Simulation summary

r2SCAN predicts that the (211) surface of cubic Li₃Bi₃Te₂O₁₂ in Ia3̄d, #230 has a surface energy γ of 0.99 J/m2. r2SCAN predicts that the (001) surface of Ir7PtBe2Ga6 in P4mm has a surface energy γ of 1.64 J/m2. PBEsol predicts that the (130) surface of ScNi4Si in Cmmm (no spin) has a surface energy γ of 2.28 J/m2. r2SCAN gives the (012) surface of orthorhombic ordered SnTe₀.₅Se₀.₅ in Pmc2₁, #26 a surface energy γ of 0.20 J/m2. PBEsol gives the (10-10) surface of Ag4CdAl3 in P3m1 a surface energy γ of 0.90 J/m2. r²SCAN+rVV10 predicts that the (110) surface of monoclinic Al₅As₃Se₃ in Cm, #8 has a surface energy γ of 0.77 J/m2. r2SCAN gives the (201) surface of orthorhombic vanadium chromium boride (VCrB₈) in Pmmm, #47 (non-spin-polarized) a surface energy γ of 3.03 J/m2. vdW-DF-cx gives the (104̄) surface of monoclinic scandium telluride (ScTe₃) in P2₁/m, #11 a surface energy γ of 0.31 J/m2. r2SCAN gives the (113) surface of tetragonal intermetallic NbCo₅ in P4/mmm, #123 a surface energy γ of 2.47 J/m2. r2SCAN gives the (112) surface of orthorhombic intermetallic Y₂Mn₃Al₉ in Cmcm, #63 a surface energy γ of 1.57 J/m2. r2SCAN gives the (010) surface of orthorhombic intermetallic WNiBe in Imma, #74 (non-spin-polarized) a surface energy γ of 3.23 J/m2. r2SCAN gives the (201) surface of cubic potassium bismuth sulfide (K₃BiS₃) in P2₁3, #198 a surface energy γ of 0.30 J/m2. r2SCAN gives the (100) surface of tetragonal NiGe₂O₆ in P4₂/mnm, #136 (non-spin-polarized) a surface energy γ of 1.26 J/m2. r2SCAN predicts that the (100) surface of cubic scandium hafnium carbide (ScHf₃C₄) in Pm3̄m, #221 has a surface energy γ of 1.82 J/m2. r2SCAN gives the (111) surface of monoclinic yttrium copper scandium sulfide (YCu₂ScS₄) in P2/m, #10 a surface energy γ of 0.50 J/m2. r2SCAN predicts that the (011) surface of orthorhombic zirconium technetium nitride (ZrTcN₃) in Cmcm, #63 (remark: perhaps lowered by a distortion) has a surface energy γ of 1.15 J/m2.